DFT results

With DFT-r2SCAN, we obtain for Ca$_2$CuWO$_6$ (P2$_1$/c) a formation enthalpy of -2.50 eV per atom.

Calculations on LaAg2IrO6 (P21/c) with DFT-r2SCAN yield a formation enthalpy of -1.24 eV per atom.

Calculations on indium dihydride (P1) with r2SCAN+rVV10 yield a formation enthalpy of 0.07 eV per atom.

With DFT-r2SCAN, we obtain for SrTaGe3 (P63/mmc) a formation enthalpy of -0.43 eV per atom.

With r2SCAN+rVV10, we obtain for FeSc4Br5 (P42/nnm) a formation enthalpy of -1.41 eV per atom.

Calculations on GaTi$_5$S$_8$ (Cm) with DFT-r2SCAN yield a formation enthalpy of -1.46 eV per atom.

With r2SCAN+rVV10, we obtain for C13H17Cl2N5O2Pt (P-1) a formation enthalpy of -0.20 eV per atom.

Calculations on Y3Zr2N4 (P-3m1) with r2SCAN+rVV10 yield a formation enthalpy of -1.80 eV per atom.

With DFT-r2SCAN, we obtain for ZnMnS2 (R3m) a formation enthalpy of -1.03 eV per atom.

Calculations on Pt$_2$GaSi (Pmmn) with DFT-r2SCAN yield a formation enthalpy of -0.69 eV per atom.

Calculations on Ba$_2$TeS (R3m) with r2SCAN+rVV10 yield a formation enthalpy of -2.19 eV per atom.

Calculations on CeYO2Br2 (P4mm) with r2SCAN+rVV10 yield a formation enthalpy of -3.23 eV per atom.